compound & system & functional & remark & d$_{min}$(Rh–Rh) [Å] & maximum Rh–Rh bond length [Å] & Rh–Ga bond length to the adsorbate [Å] \\
\hline
clean Rh(111) & surface Rh atom (bonded to 9 Rh, and to Ga of the adsorbate; level with the adsorbate-free surface's top heavy atom; one of 2 alike) beside reacted GaEt3 (split into C2H5Ga (on Rh) and 2 × C2H5 (on Rh)), coverage 1.01 per nm² & r2SCAN+rVV10 & other products may be lower & 2.63 & 2.78 & 2.41 \\